DFT results

| formula | space group | case | theory | remark | result |
|---|---|---|---|---|---|
| gaseous 1,3-C4H6 | - | name: 1,3-butadiene | ωB97X-D3(BJ) | - | r(C–H) 1.086 Å; shortest bond distance r(C–C) 1.330 Å; d_max(C–C bond) 1.464 Å |
| gaseous LiH | - | name: lithium hydride | CCSD(T)//ωB97X-D3(BJ) | not checked against measurements | IE_v 8.01 eV; IE_ad (cation made up of loosely associated fragments) 7.66 eV; EA_vert 0.30 eV |
| reaction CoH(PF3)4(g) + Al(C2H5)3(g) → CoAl(s) + 4 PF3(g) + 3 C2H4(g) + 2 H2(g) | - | - | rev-vdW-DF2 | this method missed its lab check, putting depositions too far uphill | electronic energy of reaction 3.54 eV; Gibbs free energy change at 200 °C for gaseous reactants and products each at 1 bar -1.87 eV; Gibbs free energy change at 300 °C for gaseous reactants and products each at 1 bar -2.85 eV; Gibbs free energy change at 400 °C for gaseous reactants and products each at 1 bar -3.82 eV |
| amorphous phase of In-Ga-Zn-O with 1:3:2 cation stoichiometry | - | Zn atom (bonded to 4 O; 3.69 Å from the defect) at an O vacancy holding one H (charge +1; as H on metal; the missing O was bonded to 1 In, 1 Ga and 2 Zn; nearest metals Ga at 1.8 Å, Zn at 1.9 Å, In at 2.4 Å, Zn at 2.6 Å and Ga at 3.6 Å) | r2SCAN | such values missed their lab check; a learned potential made the glass | nuclear quadrupole coupling constant C_Q of ⁶⁷Zn -22.0 MHz; EFG tensor asymmetry 0.79 |
| hydroxylated α-Al2O3(0001) termination with 15.3 μ-OH/nm² | - | O atom (in a molecule with no bond to the surface; bonded to H and C; accepting an H bond from O, donating an H bond to O) of intact adsorbed hexafluoroacetylacetone (enol), surface concentration Γ = 0.73 nm⁻² | r²SCAN on r²SCAN+rVV10 geometries | at best metastable, as a reacted form is lower; less sure, as electrons probably drifted into a level that the hole pulls down | Bader charge of O with the core hole (hole charge included) -0.75 e; adsorbate Bader electron gain in the core-hole state (overstates charge transfer) 0.35 |
| a free-standing (101) film of 3 cation layers cut from tetragonal (P42/nmc) HfO2 | - | indexed on a 3.6 × 3.6 × 5.2 Å cell, bare | HSE06 on r²SCAN+rVV10 geometries | not checked against measurements | surface formation energy (mean of both faces) 1.19 J/m²; energy with respect to the bulk monoclinic (P21/c) phase 708.2 meV per cation; energy of the parent bulk crystal relative to the bulk monoclinic (P21/c) phase 154.7 meV per cation; absolute vacuum-level difference between the two surfaces 0.00 eV |
| elementary step MoO2Cl2* → MoOCl2* + O* on H-covered Mo(321) with 10.8 preadsorbed H atoms per nm² | - | cell cross-section 1.11 nm^2 | rev-vdW-DF2 | this method missed its lab check on clean surfaces' barriers; a pose with a barely broken bond is lower; an adsorbed state may be short-lived; it may split as it lands; the layer rearranges into a higher form than its reference, and a lower one may exist | forward barrier Ea,fwd, referenced to the adsorbed reactant 0.47 eV |
| elementary step Si2H6* → SiH3SiH2* + H* on Cl-covered Rh(111) with 6.0 preadsorbed Cl atoms per nm² | - | cell cross-section 1.01 nm^2 | r²SCAN+rVV10//rev-vdW-DF2 | not checked against measurements; it may split as it lands; a bond is so stretched that an adsorbate may be little more than its pieces; an adsorbed state may be short-lived; the slab's lower magnetic state isn't used | surface reaction energy ΔE, each adsorbate in its own cell -3.54 eV |
| (0001)-oriented β-Si3N4 covered by OH and NH species at respective areal densities of 6.0 and 6.0 per nm² | - | etch step (*N)2(*NH)SiF + HCl(g) → (*N)2SiClF···*NH2 (HCl adding across the Si-N back bond (to *NH)), supercell cross-section 1.50 nm² | HSE06-D3(BJ)//r²SCAN+rVV10 | not checked against measurements; the surface is metastable, as it has a lower form | E_ads of the reactant (negative if bound) -0.26 eV; ΔE (separated reactants → product) 0.83 eV |
| gaseous AlS | - | name: aluminium monosulfide | ωB97M-V//ωB97X-D3(BJ) | - | S(3p) character of the attached electron's orbital at the anion's equilibrium geometry 38 %; Al(3s) character of the attached electron's orbital at the anion's equilibrium geometry 35 %; Al(3p) character of the attached electron's orbital at the anion's equilibrium geometry 21 %; excess-electron orbital weight outside the occupied free-atom shells (relaxed anion) 7 %; r_rms (added-electron orbital, anion at its optimized geometry) 2.1 Å |
| Cu | Fm-3m | [001]-oriented step edge on the (110) face, unreconstructed, monatomic step, from vicinal (210), terrace width 3.8 Å | PBEsol | such dipoles came out smaller than the few measured ones | electric dipole moment of one repeat length of step (positive for work function change ΔΦ < 0) 0.031 D |
| chlorine substituted for ruthenium at the coincidence-site-lattice (CSL) interface of RuAl(110) and Ti(0001) | - | one impurity atom per 1.26 nm², near-coincidence match of 10:18 surface cells, in-plane rotation 5.3°, misfit accommodated by straining the titanium -2.2% and -4.2% | RPBE | the same calculation in r2SCAN missed its lab check; an idealized interface, with no sites tried inside the Ti; a lower structure may exist; a lower, rearranged form isn't counted; the conductor would break within itself first | Rice-Wang embrittlement energy per solute atom, signed negative for embrittlers and positive for cohesion enhancers, solute ending up on the RuAl fracture surface -3.31 eV |
| intermediate species in Sn–O bond rupture via HF attack on Sn(OH)3-OSn(OH)3 (a molecular model of SnO2) in aqueous medium | - | 1 further explicit water, etchant at 1 mol/L, a path on which the metal first binds the new group; at this point: with the bond whole and a new group other than water on the metal | B3LYP-D4/C-PCM | - | length of the Sn–O bond to the leaving group 2.125 Å; new-bond length d(Sn–F) 2.013 Å; angle θ between the newly formed bond and the bond to the leaving group (LG) 177 deg |
| reaction Ru(acac)2(CO)2* → Ru(CH3C(O)CHC(CH2)O)(acac)(CO)2* + H* on Ru(0001) precovered with 1.3 acac per nm² | - | 1.59 nm² cell, acac: acetylacetonate | RPBE//rev-vdW-DF2 | the barrier may be too high, as the path starts above the reactants' lowest state | transition-state destabilization relative to the clean surface, both energies referenced to the gas (positive = less stable) 0.57 eV |
| reaction In(CF3)(g) + e⁻ → In⁻(g) + CF3(g) | - | - | PBE0-D3(BJ)//ωB97X-D3(BJ) | not checked against measurements; an atom's spin-orbit lowering may be too small | thermochemical threshold at 0 K 1.92 eV |
| 3C-SiC (F-43m) with N on 3.7% of the C sites (1.8×10²¹ cm⁻³) | - | periodic array of neutral dopants, at the undoped r2SCAN lattice, no spin-orbit coupling | LAK on r²SCAN geometries | not checked against measurements | Fermi level position above the CBM 0.676 eV |
| the aqueous cleavage of the Si-O bond of Si(OH)3-OH by H2O2 (keeping its O-O bond) | - | 3 further explicit waters, etchant at 1 mol/L, associative path | DLPNO-CCSD(T)/CBS//B3LYP-D4 plus ωB97M-V/SMD solvation | this method missed its lab check | Gibbs free energy of association of the separated reactants into the reactant complex at 25 °C 20.7 kJ mol⁻¹; Gibbs free energy at 25 °C of adduct intermediate Int1 referenced to the infinitely separated reactants 84.4 kJ mol⁻¹; second-intermediate free energy referenced to the free reactants (adduct, 25 °C) 67.5 kJ mol⁻¹; Gibbs energy ΔG at 25 °C of the third intermediate (an adduct) referenced to infinitely separated reactants 65.8 kJ mol⁻¹; Gibbs free energy change from the isolated reactants to transition state 3 (silicon–oxygen bond scission) at 25 °C 70.0 kJ mol⁻¹; Gibbs free energy of the product complex relative to the separated reactants at 25 °C 31.6 kJ mol⁻¹ |
| HNMe2 adsorbed on Si(111), with one CH3 on each top Si atom | - | coverage 0.87 per nm², intact | r²SCAN+rVV10 | not checked against measurements | binding energy to the surface (negative if bound) -0.29 eV |
| marcasite-type CuSe2 | - | r2SCAN-relaxed structure, c < a < b | LAK | - | specific Sharvin conductance, (111) plane 0.557 ×10¹⁵ S/m² |
| the gas-phase dissociation SiMe3(NiPr2) → SiMe3 + NiPr2 | - | - | r²SCAN-D4//ωB97X-D3(BJ) | not checked against measurements | D_0 3.54 eV |
| Mg_Si in an amorphous-SiO2 stack between Ru(0001) electrodes carrying 1.1×10¹⁴ additional O per cm² | - | 2.8 Å from the electrode's outermost atomic layer at interface 1, bonded to 4 O, 10.5×10¹³ cm⁻² | PBEsol | one site in one model | Bader electrons gained by the electrode from the defect -0.85; Bader charge of the Mg atom 1.74 e |
| TaN | P-6m2 | random distribution of C on the N sublattice, c = 2.9/100 per lattice site, or 6% relative to N sites only | PBEsol | - | density 15.2 g/cm3; (V − V_perfect)/V_perfect at equal number of lattice sites (uncertainty ≥ 0.5 pp) 0.3 % |
| AbA/CaC/AcA/CaC/AbA-stacked 5-layer MoS2 | - | registry given bottom first, anions in caps | rev-vdW-DF2 | not checked against measurements | VBM energy with the top-side vacuum level set to zero -5.598 eV; CBM energy referenced to the top-surface vacuum level -4.658 eV |
| Pt5AgSi | P4/mmm | orientation-averaged, single crystal, diffuse surface scattering (p = 0) | PBEsol + a Boltzmann size-effect model | not checked against measurements; its bulk resistivity comes from a calculation that missed its lab check | ρ_film (5 nm, 295 K) 21.2 μΩ·cm; ρ_film (10 nm, 295 K) 17.0 μΩ·cm; ρ_film (20 nm, 295 K) 14.8 μΩ·cm; ρ_film (50 nm, 295 K) 13.5 μΩ·cm |